substrate-free ultrathin film of anatase-type TiO₂ (parent space group I41/amd, (110) orientation, 8 cation layers), bare | r2SCAN on r2SCAN+rVV10 geometries (remark: not checked against measurements; these methods wrongly put other TiO2 phases below rutile) | energy relative to bulk rutile (P42/mnm): 476.9 meV per cation | total energy of the uncleaved crystal relative to that of bulk rutile (space group P42/mnm): -42.5 meV per cation
gas-phase ion-pair formation e⁻ + SiMe3(SH) → SiMe2(SH)⁺ + CH3⁻ + e⁻ | CCSD(T)//ωB97X-D3(BJ) (remark: not checked against measurements) | 0 K thermochemical threshold energy: 10.13 eV
freestanding HfO₂ membrane with (100) faces and 8 cation layers, derived from the tetragonal P42/nmc polymorph, indexed on a 3.6 × 3.6 × 5.2 Å cell, 1×2 cell, bare | r2SCAN+rVV10 (remark: not checked against measurements; it may have no barrier to the lower form; only metastable) | surface energy per unit area (mean of both faces): 1.9 J/m2 | energy with respect to the bulk monoclinic (P21/c) phase: 679.4 meV per cation | E − E_min (E_min: lowest energy found for this film): 80 meV per cation | absolute vacuum-level difference between the two surfaces: 0.47 eV
amorphous mixed oxide of indium, gallium and zinc in the atomic proportions 3:2:1, In atom (neighbours O at 2.07, 2.10, 2.11, 2.13 and 2.34 Å; nearest metal Zn at 2.94 Å; 2.56 Å from the defect) at interstitial H (charge +1; as a hydroxyl; nearest metals In at 2.6 Å, Ga at 2.6 Å, In at 2.8 Å, In at 3.1 Å and In at 3.1 Å) | r2SCAN ΔSCF (remark: not checked against measurements; a learned potential made the glass; includes a lasting rearrangement of the glass; without the cell's charged background, about 0.2 eV higher per unit of positive charge) | In 3d chemical shift in binding energy, referenced to the average of all In sites in the defect-free film: 0.05 eV
zinc blende AlAs, magnesium in an interstitial position (Mgᵢ) | DD-RSH-CAM (remark: the guest may have taken a host atom's site) | minimum Mg–As interatomic distance in charge state 0: 2.42 Å
5-layer stack of WSe2 in AbA BcB CbC BcB CaC stacking, sites lettered from the bottom, anions in capitals | r2SCAN+rVV10 | cell parameter a (kept at the isolated-layer value): 3.303 Å
bare TiN(100), reaction Hf(NMe2)4 → C8H23HfN4* + H* (by C-H scission, on the surface's metal atoms; Hf(NMe2)4 = tetrakis(dimethylamido)hafnium) at a full inhibitor layer of butanethiol (bound by BuSH → C4H9S* + ½ H2; 5.6 per nm²), less one molecule per cell,, 1.78 nm² cell, gas at 10 Pa | transition-state theory on rev-vdW-DF2//r2SCAN+rVV10 (remark: not checked against measurements; from a constrained structure, not a true saddle; its electronic state is in doubt; the final products' energy is unknown; the reference layer relaxed to a lower form; with estimated vibrations) | log10 of net reaction events per site per second at 150 °C, disregarding competing reactions: -42.8 | log10 of net reaction events per site per second at 250 °C, disregarding competing reactions: -36.1 | log10 of net reaction events per site per second at 350 °C, disregarding competing reactions: -31.5
a-GaZnO (Ga:Zn = 1:2), O atom (bonded to 1 Ga and 3 Zn at 1.84 to 2.14 Å), defect-free, quenched sample 2 | HSE06 on r2SCAN geometries (remark: such values missed their lab check; a learned potential made the glass; the sign means little, as η is near 1) | ¹⁷O NMR quadrupolar coupling parameter C_Q: -3.47 MHz
non-crystalline InGaZnO₄ formed by cooling at 3 kelvin per picosecond, Ga atom (bonded to 5 O at 1.87 to 2.09 Å), defect-free, quenched sample 3 | HSE06 on r2SCAN geometries (remark: such values missed their lab check; a learned potential made the glass) | NQCC C_Q for Ga-71: -7.7 MHz
monolayer h-BN, etch step F2(g) → F (near the surface, with no covalent bond to it) + F (on 1 B) (F2 breaking its F-F bond), 1.35 nm² cell | HSE06-D3(BJ)//r2SCAN+rVV10 (remark: a structure isn't fully relaxed; its electronic state is in doubt) | calculated energy gap Eg of the thin slab with its surface states after reaction, before product desorption: 0.50 eV
(213̄1) twin-matrix interface in HCP osmium | r2SCAN (remark: this method missed its lab check) | GBE: 2.339 J/m2 | area-normalised excess volume: 0.33 Å
HfF4(100), reaction HfBr2* + F* + HBr(g) → HfBr3* + HF(g) at a top Hf atom (originally bonded to 6 F), 1.52 nm² cell | RPBE//r2SCAN+rVV10 (remark: not checked against measurements; a state may be metastable) | reaction energy of the ligand's uptake: 0.92 eV
Te-I, carbon on a lattice site (C_Te), with the pure elements as reservoirs | r2SCAN+rVV10 with HSE06 band edges (remark: an unsure finite-size correction; not checked against measurements) | defect formation energy at mid-gap: 4.21 eV | lowest-formation-energy charge state at midgap: -1 e
Al₂O₃ on GaAs(001) with Ga termination, Al atom (bonded to 5 O at 1.84 to 2.05 Å; 1.8 Å into the amorphous Al2O3 from the interface) in a stack | HSE06 ΔSCF (remark: atoms' shifts narrowly missed their lab check; one small model of the interface; the frozen core made Al's shifts 12% off in test molecules) | core-level shift (CLS) of Al 2p from its mean binding energy at interior sites of the amorphous Al₂O₃: 0.58 eV
Si(100)-(2×1), with one Cl on each dimer atom, N atom (in C4H12N2Sn; bonded to 2 C and Sn; N-C 1.44 to 1.45 Å, N-Sn 2.02 Å) of reacted Sn(NMe2)4 (split into C4H12Cl2N2Sn (with Cl2 from the slab, with no bond to the surface) and 2 × C2H6N (on Si)), coverage 0.85 per nm² | PBEsol ΔSCF on r2SCAN+rVV10 geometries (remark: not checked against measurements; other products may be lower) | N 1s core-level shift relative to N bonded to 2 C and Sn in gas-phase Sn(NMe2)4: 0.07 eV
Nb (space group Im3̄m), freestanding [111]-oriented nanowire, 0.75 nm in diameter,, 7 atoms per repeat | PBEsol on rescaled r2SCAN geometries (remark: not checked against measurements) | energy ΔE above the bulk crystalline phase (T = 0 K): 1.508 eV per atom | energy relative to bulk, normalised to the nominal surface area (T = 0 K): 2.54 J/m2
a-Al₂O₃ with 7.2 OH/nm², reaction O-H* + HfCl4 → O-HfCl3* + HCl (first ligand exchange), 1.11 nm² cell | transition-state theory on rev-vdW-DF2//r2SCAN+rVV10 (remark: r2SCAN+rVV10 missed its lab check on barriers; one patch of a glass that a learned potential made; other bonds change too; the products lie above the transition state; the saddle may be that of another motion) | base-10 logarithm of the rate constant (s⁻¹) at 100 °C, with the adsorbed state as the initial state: 4.9 | base-10 logarithm of the rate constant (s⁻¹) at 200 °C, with the adsorbed state as the initial state: 7.0 | base-10 logarithm of the rate constant (s⁻¹) at 300 °C, with the adsorbed state as the initial state: 8.4 | base-10 logarithm of the rate constant (s⁻¹) at 400 °C, with the adsorbed state as the initial state: 9.3
bare Ru(0001) slab, RuO4 adsorbed on a full inhibitor layer of 1,2,4-triazole (bound by triazole → C2H3N3*; 3.8 per nm²), less one molecule per cell,, 1.57 nm² cell | transition-state theory on r2SCAN+rVV10 (remark: not checked against measurements; with estimated vibrations) | Arrhenius parameter Ea of molecular desorption at 250 °C: 4.01 eV | log10 of the pre-exponential factor for molecular desorption in s⁻¹ at 250 °C: 17.7 | log10 of the rate constant for non-dissociative desorption in s⁻¹ at 150 °C: -30.0 | log10 of the rate constant for non-dissociative desorption in s⁻¹ at 250 °C: -20.9 | log10 of the rate constant for non-dissociative desorption in s⁻¹ at 350 °C: -14.7
Mg/Ta co-substituted AlN in the layered hexagonal phase, kept flat, with cation-site fractions of 16.7% and 8.33%, respectively, clamped to the wurtzite phase's (0001) plane at -2% biaxial strain, one quasi-random Al36Mg8Ta4N48 cell | PBEsol (remark: not checked against measurements) | a-axis lattice parameter: 3.125 Å | lattice constant c: 4.537 Å
amorphous In-Ga-Zn oxide (In:Ga:Zn = 1:4:1), O atom (bonded to 3 Ga; 2.98 Å from the defect) at an O vacancy (charge +2; the missing O was bonded to 3 Ga; nearest metals Ga at 1.8 Å, Ga at 2.1 Å, Ga at 2.3 Å, In at 2.8 Å and Ga at 3.3 Å) | LAK on r2SCAN geometries (remark: such values missed their lab check; a learned potential made the glass; includes a lasting rearrangement of the glass) | ¹⁷O NMR quadrupolar coupling parameter C_Q: 5.67 MHz
gas-phase reaction SeMe(NEt2) → SeMe + NEt2 | a collision-limit estimate on ωB97M(2)//PBE0-D3(BJ) (remark: not checked against measurements) | log₁₀ of the upper-bound high-pressure-limit rate coefficient in s⁻¹ at 200 °C: -3.7 | log₁₀ of the upper-bound high-pressure-limit rate coefficient in s⁻¹ at 300 °C: 0.3 | log₁₀ of the upper-bound high-pressure-limit rate coefficient in s⁻¹ at 400 °C: 3.1
near-interfacial V_O in an amorphous HfO₂/Al₂O₃ bilayer, both layers amorphous, 0.9 Å into the amorphous Al2O3 from interface 1, total charge 0, reaction: the O vacancy + H2 → 2 H on its cations | HSE06 (remark: one path at one site in one model; not checked against measurements) | initial-state energy, EIS, with the lone neutral site and H₂ in the gas phase as the energy zero: 0.74 eV | energy of the transition state with respect to the neutral site plus free H₂: 0.99 eV
Mo substituting for Al at the Σ3 (112)[1-10] symmetric tilt grain boundary in CsCl-type NiAl, 1.24 solute atoms per nm² | r2SCAN | minimum Mo-Ni distance: 2.48 Å | minimum Mo-Al distance: 2.54 Å | grain boundary expansion relative to the clean boundary, measured along the boundary normal: 0.03 Å
Ta₂AlC (space group P6₃/mmc), neutral aluminum monovacancy (V_Al) | optB86b-vdW on r2SCAN geometries (remark: not checked against measurements) | defect formation energy with the Al chemical potential set to bulk Al: 2.91 eV